LAK run on AlGaCo2 (space group P4/mmm, tetragonal) finished: computed band gap = 0.0 eV